crystal, symmetry, theory, electronic DOS at the Fermi energy [per eV per atom]
ThPt2Ge2, #129, r²SCAN, 0.34
Y2HfPt2, #127, r²SCAN, 0.80
Sc2TiCu, P4/mmm, r²SCAN, 1.01
Ba3Ag4Bi4, Immm, r2SCAN+rVV10, 0.16
Ca2Ni4AlP3, P-4m2, r²SCAN, 0.56
LaPd2Si2, #139, r²SCAN, 0.46
SrRhCuSb2, #129, r²SCAN, 0.55
Ca3Au3Si, #12, r²SCAN, 0.44
SrPd2O4, #88, r²SCAN, 0.34
CaPd2Al9, #141, r²SCAN, 0.34
Ba4Ag5Au2, #10, r²SCAN, 0.24
Ta7Mo5, #65, r²SCAN, 0.77